Simulation summary

According to DFT (r2SCAN), a substitutional Sc impurity at the Ag site (Sc_Ag) in orthorhombic Ag₂O₃ [Fdd2] (1 of 12 replaced) has a lattice constant a of 10.50 Å, a lattice constant b of 12.89 Å, a lattice constant c of 3.691 Å, a mean distance from the doped site to its 4 nearest neighbours of 2.097 Å and a change in volume per atom of -0.119 %.
At the DFT (r2SCAN) level, Cu substituting for Li (site 1 of 3) in Li7TaO6 [R3] (1 in 28) shows a lattice constant a of 5.550 Å, a lattice constant c of 14.56 Å, a mean distance from the doped site to its 3 nearest neighbours of 2.076 Å and a change in volume per atom of 1.131 %.
According to DFT (PBEsol), a substitutional Fe impurity at the Cr site (Fe_Cr) in trigonal CrMoN₄Ti₂ [P3m1] (1 of 4 replaced) has a lattice constant a of 2.817 Å, a lattice constant c of 10.72 Å, a mean distance from the doped site to its 6 nearest neighbours of 2.092 Å and a change in volume per atom of 0.678 %.
According to r2SCAN+rVV10, monoclinic Pb₄S₃Te [Pm] has a lattice constant a of 6.206 Å, a lattice constant b of 4.286 Å and a lattice constant c of 8.632 Å.
According to DFT (r2SCAN), a substitutional S impurity at the P site (S_P) (site 2 of 5) in trigonal AlIn₅P₅Sb [P3m1] (1 of 15 replaced) has a lattice constant a of 4.223 Å, a lattice constant c of 20.55 Å, a mean distance from the doped site to its 4 nearest neighbours of 2.625 Å and a change in volume per atom of 0.568 %.
At the DFT (r2SCAN) level, a substitutional Sb impurity at the Si site (Sb_Si) in tetragonal Au₂Si₂Y [I4/mmm] (1 of 10 replaced) shows a lattice constant a of 4.291 Å, a lattice constant c of 10.32 Å, a mean distance from the doped site to its 5 nearest neighbours of 2.793 Å and a change in volume per atom of 3.261 %.
According to DFT (r2SCAN), Pt substituting for Co (3-fold site) in Co5B2Si [Fmmm] (1 in 20) has a lattice constant a of 7.814 Å, a lattice constant b of 7.846 Å, a lattice constant c of 9.867 Å, a mean distance from the doped site to its 3 nearest neighbours of 2.253 Å and a change in volume per atom of 2.278 %.
At the r2SCAN+D3(BJ) level, monoclinic PtSe₂Te₂Zr [Cm] shows a lattice constant a of 14.04 Å, a lattice constant b of 3.845 Å, a lattice constant c of 6.457 Å, a density of 7.452 g/cm³, a mean distance to the nearest neighbour of 2.617 Å and a β of the conventional cell of 116.6 °.